BiTa8V7O40 (space group Cm) / r2SCANh / volume: 16 Å³ per atom
monoclinic MnFe3Ga (space group P2_1/m, no. 11), (0 1 0) face / r2SCAN meta-GGA / surface energy: 1.9 J/m²
Cr2GeC MAX phase (space group P63/mmc) / DFT (PBEsol) / shear modulus G: 92 GPa / Young's modulus (Y): 241 GPa; vs measured: shear modulus 80 GPa (211 MAX phase), Young's modulus 245 GPa
monoclinic LiMg14Ni4MoO20 (space group P2_1/m, no. 11), (0 0 1) face, on: cation / r2SCAN+U / adsorption energy of CO at a cation site: -1.20 eV / adsorption energy of H2O at a cation site: -0.85 eV / E_ads(CO) − E_ads(H2O) on a metal or metalloid ion: -0.35 eV
orthorhombic Ti3BO (space group Cmcm, no. 63), (0 1 1) face / r2SCAN meta-GGA / surface energy: 2.2 J/m²
Cu24Al7Sn (space group Fm-3m) / r2SCAN meta-GGA / magnetization M: 0.0 Bohr magnetons per atom
cubic ThPd6Sn (space group Fm-3m, no. 225), (1 1 0) face / r2SCAN meta-GGA / surface energy: 1.4 J/m²
orthorhombic ordered Mg0.75Cd0.25S (space group Pmn2_1, no. 31), (0 1 0) face / r2SCAN+rVV10 / ionization energy: 6.7 eV
rhombohedral CsLa2Y2Te5 (space group R-3m, no. 166), (10-17) face / r2SCAN+rVV10 / surface energy: 0.6 J/m²
tetragonal Sr2AgSF3 (space group P4/nmm, no. 129) / r2SCAN meta-GGA / formation energy per atom: -3.1 eV/atom
cubic Co4Be3Ge (space group Im-3m, no. 229) / r2SCAN meta-GGA / magnetization M: 0.0 Bohr magnetons per atom
cubic Ga4Si3P3N13 (space group P-43n, no. 218) / r2SCAN meta-GGA / density ρ: 4.10 g/cc / signed distance to the hull of all other phases (positive above): -26 meV/atom / cohesive energy: 5.02 eV/atom